Formula; Case; Theory; Remark; Result
W (110), bare; "reaction Al(iBu)3 → C12H26Al* + H* (by C-H scission; Al(iBu)3 = triisobutylaluminium) at a full inhibitor layer of butanethiol (bound by BuSH → C4H9S* + ½ H2; 6.1 per nm²), A = 1.48 nm², P = 10 Pa"; transition-state theory on rev-vdW-DF2//r²SCAN+rVV10; "not checked against measurements; from a constrained structure, not a true saddle; the final products' energy is unknown; with estimated vibrations"; "log10 of the site-normalized net reaction rate in s⁻¹ at 150 °C, with competing channels neglected -59.0; log10 of the site-normalized net reaction rate in s⁻¹ at 250 °C, with competing channels neglected -48.5; log10 of the site-normalized net reaction rate in s⁻¹ at 350 °C, with competing channels neglected -41.3"
OH-terminated amorphous HfO2 (6.7 OH nm⁻²); "reaction O-[C3H9Si]* + InMe3 → O-InMe2* + [C3H9Si]Me (InMe3 = trimethylindium) at a full inhibitor layer of (dimethylamino)trimethylsilane (bound by SiMe3(NMe2) + H* → SiC3H9* + C2H7N; 2.5 per nm²), A = 1.19 nm², P = 10 Pa"; transition-state theory on HSE06-D3(BJ)//r²SCAN+rVV10; "not checked against measurements; from a constrained structure, not a true saddle; one patch of a glass that a learned potential made; with estimated vibrations"; "log10 of the site-normalized net reaction rate in s⁻¹ at 150 °C, with competing channels neglected -16.4; log10 of the site-normalized net reaction rate in s⁻¹ at 250 °C, with competing channels neglected -13.9; log10 of the site-normalized net reaction rate in s⁻¹ at 350 °C, with competing channels neglected -12.3"
Ru (0001), bare; "reaction C7H5O* + H2 → benzaldehyde + H* at a full inhibitor layer of benzaldehyde (bound by benzaldehyde → C7H5O* + ½ H2; 2.5 per nm²), A = 1.57 nm², P = 10 Pa"; transition-state theory on rev-vdW-DF2//r²SCAN+rVV10; "r2SCAN+rVV10 missed its lab check on layers' densities and losses; includes a rearrangement of the surface; the loss may only thin the layer"; "log10 of the site-normalized net reaction rate in s⁻¹ at 150 °C, with competing channels neglected -17.7; log10 of the site-normalized net reaction rate in s⁻¹ at 250 °C, with competing channels neglected -12.5; log10 of the site-normalized net reaction rate in s⁻¹ at 350 °C, with competing channels neglected -9.1; log10 of the site-normalized net reaction rate in s⁻¹ at 450 °C, with competing channels neglected -6.6"
OH-terminated amorphous SiO2 (4.1 OH nm⁻²); "reaction [C4H12NSi]* + Ru(cymene)(chd) → [C4H12NSi]Ru(cymene)* + chd (Ru(cymene)(chd) = (1,3-cyclohexadiene)(p-cymene)ruthenium) at a full inhibitor layer of bis(dimethylamino)dimethylsilane (bound by SiMe2(NMe2)2 + H* → SiC4H12N* + C2H7N; 2.1 per nm²), A = 1.45 nm², P = 10 Pa"; transition-state theory on optB88-vdW//r²SCAN+rVV10; "not checked against measurements; a spectator ligand has slipped on or left its metal; no saddle was found; one patch of a glass that a learned potential made; the products lie above the transition state; the slab has a lower form; with estimated vibrations"; "log10 of the site-normalized net reaction rate in s⁻¹ at 150 °C, with competing channels neglected -26.3; log10 of the site-normalized net reaction rate in s⁻¹ at 250 °C, with competing channels neglected -21.0; log10 of the site-normalized net reaction rate in s⁻¹ at 350 °C, with competing channels neglected -17.3"